DFT results

formula & functional & result \\
\hline
SiCH3 adsorbed on Mo/Si-terminated tetragonal MoSi2(110) & rev-vdW-DF2 & shortest bond from adsorbate Si to surface Si 2.26 Å; closest Si(ads)–Mo(surf) contact 2.85 Å; C–H bond length in the adsorbate 1.10 Å; C–Si bond length in the adsorbate 1.89 Å \\
SiH2F adsorbed on Si-terminated C54-TiSi2(111) & rev-vdW-DF2 & shortest bond from adsorbate Si to surface Si 2.34 Å; closest Si(ads)–Ti(surf) contact 2.72 Å; closest H(ads)–Ti(surf) contact 1.99 Å; F–Si bond length in the adsorbate 1.62 Å; r_max(Si–H), adsorbate-internal bonds 1.56 Å \\